Calculated properties

## Ir(111)-(2×2) with 0.25 ML of O in fcc sites, surface Ir atom (bonded to 9 Ir, and to Cl of the adsorbate; 1.2 Å below the adsorbate-free surface's top heavy atom; one of 2 alike) beside intact adsorbed MoO2Cl2, coverage 0.98 per nm²
r²SCAN ΔSCF on r²SCAN+rVV10 geometries results
remark: its lab check passed, but had no case like this; a bond of the surface opens
core-level Ir 4f7/2 binding energy (from the Fermi level, calibrated to one measured line): 60.45 eV
core-level Ir 4f7/2 binding-energy shift (relative to the substrate's own line): -0.35 eV
initial-state part of the Ir 4f7/2 shift (relative to the substrate's own line): -0.39 eV
final-state (screening) part of the Ir 4f7/2 shift (relative to the substrate's own line): 0.04 eV